Randomly placed Ta vacancies in TaN [Fm-3m] (5.8 per 100 lattice sites, or 12% of the Ta sites) was studied in DFT (PBEsol) (remark: the perfect host distorts too), where its typical dNN(Ta–Ta) equals 2.87 Å, its typical interatomic distance from tantalum to the closest nitrogen atom equals 2.10 Å and its typical dNN(N–N) equals 2.91 Å.